First-principles data

r²SCAN run on NaK5O2Po (space group P4/mmm, #123) (remark: doubtful) finished: average high-frequency dielectric constant = 3.514, directionally averaged long-wavelength refractive index = 1.875
HSE06 run on CuAuSrSi2 (space group I-4m2, #119), +1.6% uniaxial strain along [001], other dimensions held (remark: without LO-TO splitting) finished: maximum zone-center phonon frequency (no LO-TO splitting) = 351 cm⁻¹